PBE0-D3(BJ) on r2SCAN+rVV10 geometries run on hydrogenated amorphous silicon carbon nitride (SiCN:H) with 39 at.% H (model composition Si36N22C28H54), reaction Si-C + H2 → Si-H + H-C of one molecule with one Si-C bond, for one 1.95 Å Si–C bond selected for low transition-state energy, attacked Si coordinated by 2 N and 2 C, leaving C by 1 H and 3 Si, at 85°, 108° and 122° to the breaking bond (remark: not checked against measurements; the glass is a bond-switching model) finished: ΔE(free molecule + empty glass → pre-reaction complex) = -0.16 eV
rev-vdW-DF2 on r2SCAN+rVV10 geometries run on Si-rich a-SiN:H with 13 at.% H (Si52N56H16 model), reaction Si-H + HF → Si-F + H2 of one molecule with one Si-H bond, for one typical Si–H bond of length 1.48 Å, with Si bound to 1 H and 3 N and the departing H bound to 1 Si (remark: not checked against measurements; the glass is a bond-switching model) finished: ΔE(free molecule + empty glass → pre-reaction complex) = -0.41 eV
rev-vdW-DF2 on r2SCAN+rVV10 geometries run on GeS2 in non-crystalline form, reaction S-S + HF → S-F + H-S of one molecule with one S-S bond, at one 2.05 Å bond picked as typical, with the attacked S bonded to 1 S and 1 Ge, and the leaving S to 2 S at an angle of 107° to the bond (remark: not checked against measurements; a learned potential made the glass) finished: ΔE(free molecule + empty glass → pre-reaction complex) = -0.32 eV
PBE0-D3(BJ) on r2SCAN+rVV10 geometries run on threefold-coordinated (sp²) amorphous BN, reaction B-N + H2 → B-H + H-N of one molecule with one B-N bond, bond selected as typical, B–N distance 1.44 Å, first shell of 3 N for the attacked B and 3 B for the leaving N, B–N–B angles involving the bond 110°, 119° (remark: not checked against measurements; the glass is a bond-switching model) finished: ΔE(free molecule + empty glass → pre-reaction complex) = -0.08 eV
r2SCAN on r2SCAN+rVV10 geometries run on amorphous SiBCN (hydrogen content 8 at.%, cell composition Si28B24N54C8H10), reaction Si-C + NH3 → Si-NH2 + H-C of one molecule with one Si-C bond, one representative site, d(Si–C) = 1.81 Å, attacked Si bound to 2 N + 2 C, leaving C to 2 B + 2 Si, ∠Si–C–X = 81°, 104°, 132° (remark: not checked against measurements; the glass is a bond-switching model; this glass's gap and easiest reactions may be those of defects) finished: ΔE(free molecule + empty glass → pre-reaction complex) = -0.47 eV
r2SCAN+rVV10 run on amorphous SiOCN (hydrogen content 11 at.%, cell composition Si40O40N18C10H14), reaction Si-O + H2 → Si-H + H-O of one molecule with one Si-O bond, scission of a representative 1.62 Å bond, with 3 O and 1 N around the attacked silicon and 2 Si subtending 120° at the leaving oxygen (remark: not checked against measurements; the glass is a bond-switching model) finished: ΔE(free molecule + empty glass → pre-reaction complex) = -0.09 eV
r2SCAN+rVV10 run on B- and P-doped silica glass with B:P:Si = 3:2:14 (simulated as Si28B6P4O75), reaction B-O + NH3 → B-NH2 + H-O of one molecule with one B-O bond, B–O scission at a site chosen as representative, 1.37 Å bond, target B bound to 3 O, leaving-group O shared by 1 B and 1 Si with a bridging angle of 138° (remark: not checked against measurements; the glass is a bond-switching model) finished: ΔE(free molecule + empty glass → pre-reaction complex) = -0.72 eV
r2SCAN+rVV10 run on amorphous Si40C44H60 (SiC:H, [H] = 42 at.%), reaction Si-CH3 + NH3 → Si-NH2 + CH4 of one molecule with one Si-CH3 bond, at one 1.86 Å bond picked for a low product, with the attacked Si bonded to 4 C, and the leaving C to 3 H and 1 Si at angles of 107°, 113° and 114° to the bond (remark: not checked against measurements; the glass is a bond-switching model) finished: ΔE(free molecule + empty glass → pre-reaction complex) = 0.39 eV
rev-vdW-DF2 on r2SCAN+rVV10 geometries run on Hf2Si2O5N2 in non-crystalline form, reaction Si-N + H2O → Si-OH + H-N of one molecule with one Si-N bond, cleavage of one typical 1.7 Å bond between the attacked Si (bonded to 2 O, 2 N) and N (bonded to 3 Si, at 122° and 123° to the cleaved bond) (remark: not checked against measurements; a learned potential made the glass; other bonds change too; the search is unsure in glasses with a metal) finished: ΔE(free molecule + empty glass → pre-reaction complex) = -1.38 eV
PBE0-D3(BJ) on r2SCAN+rVV10 geometries run on P2O5-SiO2 glass with an atomic ratio Si:P of 8:1 (model composition Si32P4O74), reaction Si-O + HCl → Si-Cl + H-O of one molecule with one Si-O bond, attack on Si bonded to 4 O, cleaving one 1.63 Å bond to O that bridges 2 Si at 137°, site chosen for low product energy (remark: not checked against measurements; the glass is a bond-switching model; the starting state may be no true minimum) finished: ΔE(free molecule + empty glass → pre-reaction complex) = -0.40 eV
rev-vdW-DF2 on r2SCAN+rVV10 geometries run on silicon oxycarbide (amorphous, 9 at% C, 0 at% H, model formula Si42C10O64), reaction Si-C + NH3 → Si-NH2 + H-C of one molecule with one Si-C bond, at a 1.89 Å scissile bond chosen as representative, where the attacked silicon has 3 O and 1 C ligands and the leaving carbon binds 4 Si, its other bonds at 107°, 114° and 117° to this one (remark: not checked against measurements; the glass is a bond-switching model; other bonds change too) finished: ΔE(free molecule + empty glass → pre-reaction complex) = 0.09 eV
rev-vdW-DF2 on r2SCAN+rVV10 geometries run on amorphous LaAlO3, reaction La-O + NH3 → La-NH2 + H-O of one molecule with one La-O bond, at one 2.33 Å bond picked as typical, with the attacked La bonded to 7 O, and the leaving O to 1 Al and 2 La at angles of 98° and 131° to the bond (remark: not checked against measurements; a learned potential made the glass; other bonds change too; the search is unsure in glasses with a metal) finished: ΔE(free molecule + empty glass → pre-reaction complex) = 1.56 eV
r2SCAN on r2SCAN+rVV10 geometries run on borosilicate glass with four B to 15 Si (modelled as Si30B8O72), reaction Si-O + H2O → Si-OH + H-O of one molecule with one Si-O bond, at one 1.63 Å bond picked as typical, with the attacked Si bonded to 4 O, and the leaving O to 2 Si at an angle of 124° to the bond (remark: not checked against measurements; the glass is a bond-switching model) finished: ΔE(free molecule + empty glass → pre-reaction complex) = -0.44 eV
r2SCAN+rVV10 run on SiO2 in non-crystalline form, reaction Si-O + HF → Si-F + H-O of one molecule with one Si-O bond, attack on Si bonded to 4 O, cleaving one 1.65 Å bond to O that bridges 2 Si at 157°, site chosen for low product energy (remark: not checked against measurements; a learned potential made the glass) finished: ΔE(free molecule + empty glass → pre-reaction complex) = -0.29 eV
rev-vdW-DF2 on r2SCAN+rVV10 geometries run on amorphous SiO2 network averaging 1/6 OH group per Si atom (model stoichiometry Si36O75H6), reaction Si-OH + NH3 → Si-NH2 + H2O of one molecule with one Si-OH bond, at one Si–O–H site with a 114° angle, chosen for a low-energy product, scissile bond 1.62 Å, 4 O on the attacked Si, 1 H and 1 Si on the leaving O (remark: not checked against measurements; the glass is a bond-switching model; other bonds change too) finished: ΔE(free molecule + empty glass → pre-reaction complex) = -0.60 eV
r2SCAN on r2SCAN+rVV10 geometries run on porous organosilicate glass (SiCOH) with a CH3:Si ratio of 2:3 (Si27C18O45H54 model), reaction Si-CH3 + HCl → Si-Cl + CH4 of one molecule with one Si-CH3 bond, one representative site, d(Si–C) = 1.83 Å, attacked Si bound to 3 O + 1 C, leaving C to 3 H + 1 Si, ∠Si–C–X = 110°, 111°, 111° (remark: not checked against measurements; the glass is a bond-switching model) finished: ΔE(free molecule + empty glass → pre-reaction complex) = -0.26 eV
rev-vdW-DF2 on r2SCAN+rVV10 geometries run on a-Si:H with 10 at.% H (H12Si108 model), reaction Si-H + H2 → Si-H + H2 of one molecule with one Si-H bond, at one 1.5 Å bond picked for a low transition state, with the attacked Si bonded to 1 H and 3 Si, and the leaving H to 1 Si (remark: not checked against measurements; a learned potential made the glass; some cells of the glass have a lower form) finished: ΔE(free molecule + empty glass → pre-reaction complex) = 1.25 eV
rev-vdW-DF2 on r2SCAN+rVV10 geometries run on OSG (SiCOH) with a Si-CH2-Si to Si-O-Si ratio of 1:3 (Si32C16O48H32 cell), reaction Si-O + H2 → Si-H + H-O of one molecule with one Si-O bond, scission of a representative 1.62 Å bond, with 3 O and 1 C around the attacked silicon and 2 Si subtending 138° at the leaving oxygen (remark: not checked against measurements; the glass is a bond-switching model) finished: ΔE(free molecule + empty glass → pre-reaction complex) = 0.00 eV
r2SCAN+rVV10 run on Si30C10O55H30 model of organosilicate glass (SiCOH) with a methyl-to-silicon ratio of 1:3, reaction Si-O + NH3 → Si-NH2 + H-O of one molecule with one Si-O bond, one typical bond, r = 1.6 Å, θ(Si–O–Si) = 153°, nearest neighbors of attacked Si: 4 O, of leaving O: 2 Si (remark: not checked against measurements; the glass is a bond-switching model) finished: ΔE(free molecule + empty glass → pre-reaction complex) = 1.19 eV
rev-vdW-DF2 on r2SCAN+rVV10 geometries run on hydrogenated amorphous silicon nitride (SiN:H) with 20% H (modelled as Si44N62H26), reaction Si-H + H2S → Si-SH + H2 of one molecule with one Si-H bond, at one 1.47 Å bond picked for a low transition state, with the attacked Si bonded to 1 H and 3 N, and the leaving H to 1 Si (remark: not checked against measurements; the glass is a bond-switching model) finished: ΔE(free molecule + empty glass → pre-reaction complex) = -0.75 eV
r2SCAN+rVV10 run on amorphous HfO2, reaction Hf-O + CH3OH → Hf-OCH3 + H-O of one molecule with one Hf-O bond, at one 2.17 Å bond picked as typical, with the attacked Hf bonded to 7 O, and the leaving O to 4 Hf at angles of 101°, 106° and 130° to the bond (remark: not checked against measurements; a learned potential made the glass; other bonds change too; the search is unsure in glasses with a metal) finished: ΔE(free molecule + empty glass → pre-reaction complex) = 2.22 eV
PBE0-D3(BJ) on r2SCAN+rVV10 geometries run on Si4O5N2 in non-crystalline form, reaction Si-O + H2O → Si-OH + H-O of one molecule with one Si-O bond, scission of a representative 1.61 Å bond, with 3 O and 1 N around the attacked silicon and 2 Si subtending 149° at the leaving oxygen (remark: not checked against measurements; a learned potential made the glass) finished: ΔE(free molecule + empty glass → pre-reaction complex) = -0.07 eV
PBE0-D3(BJ) on r2SCAN+rVV10 geometries run on amorphous AlN, reaction Al-N + H2 → Al-H + H-N of one molecule with one Al-N bond, at one 1.9 Å bond picked as typical, with the attacked Al bonded to 4 N, and the leaving N to 4 Al at angles of 112°, 116° and 121° to the bond (remark: not checked against measurements; a learned potential made the glass; the search is unsure in glasses with a metal) finished: ΔE(free molecule + empty glass → pre-reaction complex) = 0.98 eV
rev-vdW-DF2 on r2SCAN+rVV10 geometries run on Si2N2O in non-crystalline form, reaction Si-N + H2 → Si-H + H-N of one molecule with one Si-N bond, cleavage of one typical 1.75 Å bond between the attacked Si (bonded to 1 O, 3 N) and N (bonded to 3 Si, at 119° and 132° to the cleaved bond) (remark: not checked against measurements; a learned potential made the glass) finished: ΔE(free molecule + empty glass → pre-reaction complex) = 0.47 eV
rev-vdW-DF2 on r2SCAN+rVV10 geometries run on hydrogenated amorphous silicon carbonitride (SiCN:H) with 21% H (modelled as Si46N32C26H28), reaction Si-C + H2O → Si-OH + H-C of one molecule with one Si-C bond, at one 1.92 Å bond picked for a low transition state, with the attacked Si bonded to 2 N and 2 C, and the leaving C to 1 H and 3 Si at angles of 84°, 111° and 113° to the bond (remark: not checked against measurements; the glass is a bond-switching model; this glass's gap and easiest reactions may be those of defects; counted from a lower form of the glass) finished: ΔE(free molecule + empty glass → pre-reaction complex) = 0.14 eV
r2SCAN+rVV10 run on amorphous HfAl2O5, reaction Al-O + NH3 → Al-NH2 + H-O of one molecule with one Al-O bond, at one 1.8 Å bond picked for a low transition state, with the attacked Al bonded to 4 O, and the leaving O to 3 Al at angles of 120° and 131° to the bond (remark: not checked against measurements; a learned potential made the glass; other bonds change too; the search is unsure in glasses with a metal; includes a lasting rearrangement of the glass) finished: ΔE(free molecule + empty glass → pre-reaction complex) = 0.25 eV
rev-vdW-DF2 on r2SCAN+rVV10 geometries run on Al2SiO5 in non-crystalline form, reaction Al-O + H2O → Al-OH + H-O of one molecule with one Al-O bond, bond selected as typical, Al–O distance 1.81 Å, first shell of 4 O for the attacked Al and 3 Al for the leaving O, Al–O–Al angles involving the bond 110°, 115° (remark: not checked against measurements; a learned potential made the glass; other bonds change too; the search is unsure in glasses with a metal) finished: ΔE(free molecule + empty glass → pre-reaction complex) = -0.20 eV